Calculated properties

| formula | case | method | remark | ⟨d⟩ of the stretching bonds [angstrom] |
|---|---|---|---|---|
| α-cristobalite SiO₂(101) slab bearing 4.9 single silanols (≡Si-OH) per square nanometer of surface | band of the Si-O stretch of O bonded to Hf and Si (mixed with the Hf-O stretch of O bonded to Hf and Si; one mode per cell) at the reacting site after the step O-HfCl3* + H2 → O-HfHCl2* + HCl (earlier: HfCl4 binds at O-H and loses Cl as HCl), 1.6 nm² cell | HSE06-D3(BJ) | the product may have lower forms | 1.614 |